DFT results

B2 ruthenium aluminide (Pm3̄m, no. 221), Pt-on-Al substitution (PtAl) by r2SCAN (remark: not checked against measurements) → principal value of the isotropic elastic dipole tensor, P (positive = expansive) 4.8 eV